Simulation summary

non-crystalline In–Ga–Zn oxide with [In]:[Ga]:[Zn] = 5:1:6, 13 O atoms (those within 4 Å of the defect) at interstitial H (charge -1; as H on metal; nearest metals Zn at 1.6 Å, In at 2.0 Å, Zn at 3.0 Å, Ga at 3.1 Å and Zn at 3.2 Å) by DFT-r2SCAN (remark: not checked against measurements; a learned potential made the glass; usually not the lowest form at this charge; without the cell's charged background, about 0.2 eV higher per unit of positive charge) → mean initial-state ΔEB(O 1s) relative to the same atoms with no defect -0.21 eV
gaseous SiHFClI, name: chlorofluoroiodosilane by CCSD(T)//ωB97X-D3(BJ) → VIE 10.26 eV, adiabatic ionization potential 9.88 eV
non-crystalline In–Ga–Zn oxide with [In]:[Ga]:[Zn] = 2:1:3, In atom (neighbours O at 2.13, 2.14, 2.18 and 2.20 Å; nearest metal Zn at 3.16 Å; 2.08 Å from the defect) with the most spin in its sphere at an O vacancy (charge +1; the missing O was bonded to 2 In and 2 Zn; nearest metals Zn at 2.0 Å, In at 2.1 Å, In at 2.4 Å, Zn at 2.8 Å and In at 3.4 Å) by HSE06 on r2SCAN geometries (remark: a learned potential made the glass; it may ionize in a larger cell; this form is never the stable one in HSE06) → Ns↑ − Ns↓ in the atom's PAW sphere 0.148 electrons, p contribution to the atom's net spin in its projector augmented-wave (PAW) sphere 0.056 electrons, local d spin magnetization in the PAW sphere 0.008 electrons
wurtzite Ga₀.₇₅Sc₀.₂₅N alloyed with Y at 8.33% of the cation sites, stress-free, single Ga₃₂Sc₁₂Y₄N₄₈ special quasirandom structure, lowest-barrier path found without constraints for polarization reversal in 48 formula units by HSE06 on r2SCAN+rVV10 geometries (remark: not checked against measurements) → polarization switching barrier 71.7 meV per formula unit
reaction HF* → F* + H* on IrAl(110) by non-spin-polarized r2SCAN+rVV10//rev-vdW-DF2 in VASP (remark: the same calculation in rev-vdW-DF2 missed its lab check; these minima needn't be the lowest) → forward activation energy from the local minimum immediately preceding the transition state 0.015 eV, Ea,rev from the local minimum directly following the TS 1.112 eV
clean Si(111)-2×2 with adatoms, band of the wag of SiH2 bonded to C and Si (mixed with the rock of CH3 bonded to Si; Si-C stretch of CH3 bonded to Si; one mode per cell) at the reacting site after the step SiH3CH3(g) → SiH2CH3* + H* (at an adatom and the nearest rest atom (bare Si and bare Si)), 1.5 nm² supercell by rev-vdW-DF2 (remark: the product may have lower forms) → ω_harm 653 cm-1
perovskite SrHfO3 with 2 Ta for Hf and 1 Sr vacancy in 8 formula units, lowest arrangement found, stress-free, space group P1, pseudocubic axes a ≤ b ≤ c by DFT-PBEsol (remark: not checked against measurements) → lattice constant a 4.035 Å, unit-cell dimension b 4.043 Å, c lattice parameter 4.055 Å, V_cell/Z 66.15 Å^3, avg. ∠M–X–M (X = anion linking MX₆ octahedra) 160.0 degrees, maximum deviation of the cell angles from 90° 0.2 degrees
Ru(101̄0) slab, initially bare, with O surface coverage of 4.4 atoms per square nanometre, reaction H2O(g) → O(surface) + H2(g), surface unit cell of 0.92 nm² by r2SCAN+rVV10 (remark: this method missed its lab check; r2SCAN+rVV10's magnetism here may be an artefact) → integral reaction energy at this coverage, averaged from zero coverage -0.49 eV
an isolated pair of neutral B and Ca atoms, lowest electronic state found, relative to the separate atoms by scalar-relativistic MP2 (remark: not checked against measurements) → E_int at R = 0.8 Å 69.60 eV, E_int at R = 0.9 Å 42.82 eV, E_int at R = 1 Å 26.97 eV, E_int at R = 1.1 Å 17.66 eV, E_int at R = 1.2 Å 12.13 eV, E_int at R = 1.3 Å 8.706 eV
methylated amorphous SiO2 (a model of SiOCH), with 2.8 Si-CH3 and 1.4 OH per nm², (1-ethyl-1,4-cyclohexadiene)(ethylbenzene)ruthenium adsorbed on a full inhibitor layer of bis(dimethylamino)dimethylsilane (bound by SiMe2(NMe2)2 + H* → SiC4H12N* + C2H7N; 0.7 per nm²), 1.45 nm² cell, gas at 10 Pa by transition-state theory on optB88-vdW//r2SCAN+rVV10 (remark: not checked against measurements; one patch of a glass that a learned potential made; the slab may have a lower form; with estimated vibrations) → common logarithm of the fraction of sites occupied by the intact molecule at equilibrium at 250 °C, disregarding reactions -6.7
clean AlN(101̄0), intact adsorbed C2H4, areal coverage of 1.08 per square nanometer by r2SCAN on r2SCAN+rVV10 geometries → vacuum level (VL) shift due to the adsorbate, referenced to the adsorbate-free surface 0.10 eV
the gas-phase dissociative electron attachment e⁻ + AlCl3(C2H4) → AlCl2(C2H4)⁻ + Cl by ωB97M-V//ωB97X-D3(BJ) (remark: not checked against measurements) → Eth (thermochemical, 0 K) 2.34 eV
monoclinic Ga₂O₃, O self-interstitial, charge +1, spin 1/2, about C1 symmetry, nucleus: O with 1 O at 1.31 Å and 1 Ga at 2.00 Å, part of the defect and with the most spin by r2SCAN on HSE06 geometries (remark: in a test radical the isotropic part was over 25% off the all-electron value) → isotropic hyperfine interaction with the oxygen-17 nucleus -69.5 MHz, anisotropic ¹⁷O hyperfine coupling constant b (A∥ = a + 2b) -87.0 MHz
adsorbed W monomer on TiN(111) precovered with one monolayer of O in the positions of the next N atoms by transition-state theory on r2SCAN+rVV10 (remark: this method missed its lab check on barriers; an idealized termination) → k_hop per path along the easiest direction (T = 25 °C) 1.2e-10 s⁻¹, k_hop per path along the easiest direction (T = 100 °C) 4.1e-06 s⁻¹, k_hop per path along the easiest direction (T = 250 °C) 0.63 s⁻¹, k_hop per path along the easiest direction (T = 400 °C) 470 s⁻¹
an O vacancy in amorphous In-Ga oxide (In:Ga = 3:1), 180-atom sample no. 5 by DD-PBE0 (remark: a learned potential made the glass; not checked against measurements; corrected for the glass's own relaxation) → long-range migration barrier from the lowest-energy site, charge state +2 1.65 eV
LaIrP (I4₁md), relaxed using the r2SCAN functional by LAK + Boltzmann transport with a constant mean free path (remark: the same calculation in r2SCAN missed its lab check) → nH(295 K) from the magnitude of the mean Hall coefficient 2.97 ×10²² cm⁻³, μH/λ at 295 K (mean free path λ in nm) 1.07 cm² V⁻¹ s⁻¹
SrNiGe₂ (Cmcm), r2SCAN-relaxed structure, c < a < b by LAK + Boltzmann transport with a constant relaxation time (remark: the same calculation in r2SCAN missed its lab check on Hall coefficients for a constant mean free path; a component's sign depends on the scattering that is assumed; so anisotropic that a polycrystal's value can lie far from the mean) → initial slope dρ_H/dB of the ordinary Hall resistivity for B ∥ a at 295 K (negative if electron-like) 3.12 ×10⁻¹⁰ m³/C, low-field ordinary Hall constant at 295 K for a field applied along the b direction (positive if hole-like) 0.757 ×10⁻¹⁰ m³/C, ordinary weak-field Hall coefficient at 295 K with the field along the c axis (negative for electron-like carriers) -0.109 ×10⁻¹⁰ m³/C, orientationally averaged weak-field ordinary Hall coefficient at 295 K 1.26 ×10⁻¹⁰ m³/C
bond scission of adsorbed CH₃O that gives CH₃* and O* on iridium (111) by RPBE//rev-vdW-DF2 (remark: not checked against measurements) → reaction energy for separately adsorbed reactants and products -0.45 eV
Cu(110) slab, initially bare, with Br surface coverage of 11.2 atoms per square nanometre, reaction HBr(g) → Br(surface) + 1/2 H2(g), surface unit cell of 0.72 nm² by r2SCAN+rVV10 (remark: this method missed its lab check; a rebuilt layer, which a real surface needn't reach) → integral reaction energy at this coverage, averaged from zero coverage -1.23 eV
Cu2O(100) with 5.6 bridging OH per nm² (a model of copper's native oxide), MoCl5 adsorbed on a full inhibitor layer of bis(dimethylamino)dimethylsilane (bound by SiMe2(NMe2)2 + H* → SiC4H12N* + C2H7N; 1.4 per nm²), 1.43 nm² cell by rev-vdW-DF2//r2SCAN+rVV10 (remark: not checked against measurements) → energy change on adsorption of the intact molecule (negative if bound) -1.51 eV
rutile GeO2 (P42/mnm), Cu on Ge's site, in its lowest form at each charge by DD-r2SCAN (remark: the supercell may bias an open shell's anisotropy; not checked against measurements) → lowest principal value of the force dipole tensor at defect charge q = -1, Fermi level at the top of the valence band (positive when it dilates the crystal) 1.6 eV, P2 (principal elastic dipole components ordered P1 ≤ P2 ≤ P3, positive = expansive), q = -1, EF = E_VBM 4.5 eV, maximum eigenvalue of the elastic dipole tensor Pij for q = -1 and EF = E_VBM (positive = expansive) 5.2 eV
MoBr₃⁺ + O dissociation pathway of isolated MoOBr₃⁺ by ωB97M-V//ωB97X-D3(BJ) (remark: not checked against measurements) → fragmentation energy at 0 K 6.11 eV
nitrogen substituting for oxygen in amorphous indium zinc oxide with In:Zn = 1:2, averaged across sites by DD-PBE0 (remark: a learned potential made the glass; not checked against measurements, and a related check on crystals missed; a single hole may be bound too weakly) → donor level (0/+) below Ec 0.68 eV, acceptor level (-/0) below Ec 0.91 eV, donor level (0/+) above Ev 2.07 eV, acceptor level (-/0) above Ev 1.83 eV
gaseous RuEt⁻, triplet, anion of: ethylruthenium by PBE0-D3(BJ)//ωB97X-D3(BJ) (remark: the singlet is spin-contaminated, so the true gap is probably about twice this) → relative electronic energy of the singlet (triplet = 0) 0.53 eV
ZnInGaO4 (R3m), Na on Zn's site by DFT-r2SCAN → Q_Bader(Na), q = -1 0.86 e
gaseous iPr-amd, name: the neutral radical of the N,N'-diisopropylacetamidinato ligand by binary-encounter-Bethe (BEB) theory on Hartree-Fock orbitals with an ωB97M-V threshold (remark: not checked against measurements) → total electron-impact ionization cross section at 70 eV 23.4 Å², total electron-impact ionization cross section at 100 eV 23.0 Å², total electron-impact ionization cross section at 200 eV 18.5 Å², total electron-impact ionization cross section at 500 eV 10.9 Å², total electron-impact ionization cross section at 1000 eV 6.64 Å²
bare Co(0001), tricarbonyl(2,3-dimethylbutadiene)ruthenium adsorbed, 0.84 nm² cell by RPBE//r2SCAN+rVV10 (remark: not checked against measurements) → energy change on adsorption of the intact molecule (negative if bound) 0.07 eV
clean Mo(110), surface Mo atom (bonded to H and 10 Mo, and to 2 C of the adsorbate; level with the adsorbate-free surface's top heavy atom) beside the adsorbed product of the step Cu(acac)2 → Cu(acac)* + acac*, areal coverage of 0.89 per square nanometer by r2SCAN+rVV10 (remark: the product may have lower forms) → bond distance R(Mo–H) 2.00 Å, length of the shortest molybdenum–molybdenum bond 2.67 Å, maximum Mo–Mo bond length 3.19 Å, d_min(Mo_surf–C_ads) 2.53 Å, longest Mo–C bond length to the adsorbate 2.57 Å
V_O + 2 F near the a-Al₂O₃/a-InGaZn₄O₇ interface, 6.4 Å deep in a-InGaZn₄O₇, measured from interface 1 by HISS (remark: one site in one model; not checked against measurements) → energy required to remove 2 F as free atoms, with the charge staying at 0 9.40 eV, total binding energy with respect to 2 isolated F atoms (positive = stable), Fermi level at the a-InGaZn₄O₇ conduction band edge 9.40 eV
aqueous cleavage of the Si-Sb bond of SiH2(OH)-SbH2 (a cluster model of antimony-doped silicon) by HF, 3 added explicit waters, c(etchant) = 1 mol/L, along the associative path by LC-ωPBE-D3(BJ)/SMD//B3LYP-D4 (remark: this method missed its lab check; in ωB97M-V/SMD it lies below a neighboring minimum, so is no barrier from that side) → relative free energy of TS2 at 25 °C (Si-Sb cleavage, separated reactants taken as zero) 55.1 kJ mol⁻¹, Gibbs free energy of TS3 (H transfer) relative to the separated reactants at 25 °C 39.1 kJ mol⁻¹
SiC (P6₃mc), Na_i at the 30° C-core Shockley partial in the basal plane, 4H polytype, Burgers vector 1/3⟨1-100⟩, line along ⟨11-20⟩, glide plane (0001), core structure: glide set, with its core atoms paired along the line, one defect per 12.3 Å of line by dielectric-dependent r2SCAN hybrid on r2SCAN geometries (remark: the same calculation in r2SCAN missed its lab check in Si) → defect–dislocation interaction energy at defect charge q = +1, with attraction counted as positive 3.16 eV
the reaction Ni(CH3C(CH2)CH3)Cl* → NiCl* + CH3C(CH2)CH3* on Al/Ni-terminated NiAl(110) by harmonic transition-state theory on RPBE//rev-vdW-DF2 (remark: only an estimate, as no saddle converged) → log10 of the forward rate coefficient in s⁻¹ at 200 °C -2.6, log10 of the forward rate coefficient in s⁻¹ at 300 °C 0.2, log10 of the forward rate coefficient in s⁻¹ at 400 °C 2.2, log10 of the reverse rate constant in s⁻¹ at 300 °C, per site at unit coverages 4.7